Task: estimate the PBE+U result for LiNiO4Ru (P21).
Answer: formation energy -1.53 eV/atom

Measurements on LaPt (Cmcm) find a formation enthalpy of -199 kJ/mol (298 K, high temperature calorimetry).
Q: What does DFT-PBE give for LaPt (Cmcm)?
A: The formation energy is -1.14 eV/atom.

Q: What does MACE-MPA-0 (machine-learned potential) give for TiSnNbTe6 (Cm) (remark: doubtful: it includes the strain energy of another functional's geometry)?
A: The formation energy is -0.41 eV/atom.

Task: estimate the DFT-PBEsol result for C6CrTa2W3 (Cm).
Answer: formation energy -0.17 eV/atom

Q: What does PBE+U give for Na2O9RbV3 (P-1)?
A: The formation energy is -2.37 eV/atom.

Task: estimate the PET-MAD-S 1.6 (machine-learned potential) result for S3Se5Sn4 (Cm).
Answer: formation energy -0.45 eV/atom

Task: estimate the SevenNet-l3i5 (machine-learned potential) result for defect chalcopyrite ZnGa2S4 (I-4).
Answer: formation energy -0.74 eV/atom

Q: What does DFT-PBE give for cubic perovskite O3PbSn (Pm-3m)?
A: The formation energy is -1.39 eV/atom.